First-principles data

1. CsI2Cl5 (space group P-1): r2SCAN+rVV10 V/N 33.0 Å³ per atom
2. Ta4LaCa3C2N6 (space group R-3m): r²SCAN V/N 12.7 Å³ per atom